Simulation summary

Formula; Symmetry; Functional; Remark; E_mix (ref. SrGaB₂O₆ and SrGaB₂S₆, both R-3) [meV atom⁻¹]
GaSrB₂S₅O; P1; r2SCAN; doubtful: the cell and its end members may not have kept one structure; -38.56